First-principles data

A free-standing 2D crystal of TaBSe [R-3m, #166] (2-layer slab) was studied in r2SCAN+D3(BJ), where its mean nearest-neighbor separation equals 2.289 angstrom, its thickness d from the bottommost to the topmost atom equals 16.48 angstrom and its average layer spacing d_avg equals 9.845 angstrom.
Within r2SCAN meta-GGA, substitutional magnesium on the bismuth site (Mg_{Bi}) in a sheet of BiSb3S3Te3 (site fraction 1/4) (remark: doubtful) is found to have a total magnetic moment per cell of 0.950 μ_B.
Within DFT (PBEsol), Rb3TaSe2Po2 (110) [Fmm2, #42] (d_slab = 17.0 Å) is found to have a calculated minimum vertical band gap of 1.521 eV.
Within DFT (PBEsol), the (100) surface of InAl4As3Sb2 [Imm2] (8.4 Å film) is found to have a CBM depth below vacuum of 4.22 eV.
Ba4Y4SbAs3 [Amm2, #38] was studied in vdW-DF-C09, where its average DOS within approximately ±0.4 eV of the Fermi level equals 1.077 states/eV per atom.
CoTe2 (100) [C2/m, #12] (d_slab = 9.6 Å) was studied in DFT-LDA, where its surface energy γ equals 0.65 J/m².
Cu2CdGeSSe3 [Cm, #8] was studied in HSE06 hybrid DFT, where its calculated electronic band gap equals 1.07 eV.
Within DFT (PBEsol), hexagonal U3O8 (10-10) (d_slab = 5.9 Å) is found to have a surface energy γ of 0.85 J/m².